We ran ωB97M-V//ωB97X-D3(BJ) on the gas-phase ion-pair formation e⁻ + GeMe2(OMe) → GeMe(OMe)⁺ + CH3⁻ + e⁻ (remark: not checked against measurements) and found that its thermochemical threshold energy at 0 K is 9.68 eV.

When the gas-phase dissociative electron attachment e⁻ + IrCl2Br2 → IrClBr2⁻ + Cl is calculated with PBE0-D3(BJ)//ωB97X-D3(BJ) (remark: not checked against measurements; a ground state's spin is unsure), the thermochemical threshold energy at 0 K is -0.96 eV.

When the gas-phase dissociative ionization e⁻ + W(CO)4(NCMe) → W(CO)3(NCMe)⁺ + CO + 2 e⁻ (NCMe: acetonitrile) is calculated with r²SCAN-D4//ωB97X-D3(BJ) (remark: not checked against measurements), the thermochemical threshold energy at 0 K is 9.14 eV.

When the gas-phase ion-pair formation e⁻ + SiH2(OiPr) → SiH2⁻ + OiPr⁺ (rearranged) + e⁻ is calculated with B2GP-PLYP-D3(BJ)//ωB97X-D3(BJ) (remark: not checked against measurements), the thermochemical threshold energy at 0 K is 8.46 eV.

We ran r²SCAN-D4//ωB97X-D3(BJ) on the electron-induced dipolar dissociation of gaseous Ir(OH)2 into Ir(OH)⁺ and OH⁻ (remark: not checked against measurements; a ground state's spin is unsure) and found that its thermochemical threshold energy at 0 K is 11.23 eV.

When the gas-phase dissociative ionization e⁻ + SeF2 → SeF⁺ + F + 2 e⁻ is calculated with ωB97M-V//ωB97X-D3(BJ) (remark: not checked against measurements), the thermochemical threshold energy at 0 K is 13.34 eV.

When the gas-phase dissociative electron attachment e⁻ + ZnEt(nBu) → ZnEt⁻ + nBu is calculated with PBE0-D3(BJ)//ωB97X-D3(BJ) (remark: not checked against measurements), the thermochemical threshold energy at 0 K is 2.02 eV.

When the reaction SiFClBrI(g) + e⁻ → SiFClBr(g) + I⁻(g) is calculated with CCSD(T)//ωB97X-D3(BJ) (remark: not checked against measurements), the thermochemical threshold energy at 0 K is 0.18 eV.

When the gas-phase dissociative electron attachment e⁻ + Ti(NEtMe)2 → Ti(NEtMe) + NEtMe⁻ is calculated with B2GP-PLYP-D3(BJ)//ωB97X-D3(BJ) (remark: not checked against measurements; a ground state's spin is unsure), the thermochemical threshold energy at 0 K is 3.08 eV.

When the gas-phase dissociative ionization e⁻ + SiH2(NH2)2 → SiH(NH2)2 + H⁺ + 2 e⁻ is calculated with CCSD(T)//ωB97X-D3(BJ) (remark: not checked against measurements), the thermochemical threshold energy at 0 K is 17.58 eV.

When the gas-phase dissociative electron attachment e⁻ + MoCp(CO)2(NO) → Mo(CO)2(NO)⁻ + Cp is calculated with B2GP-PLYP-D3(BJ)//ωB97X-D3(BJ) (remark: not checked against measurements), the thermochemical threshold energy at 0 K is 3.52 eV.

We ran ωB97M-V//ωB97X-D3(BJ) on the gas-phase dissociative electron attachment e⁻ + HfCpF2 → HfCpF + F⁻ (remark: not checked against measurements; spin-contaminated) and found that its thermochemical threshold energy at 0 K is 3.35 eV.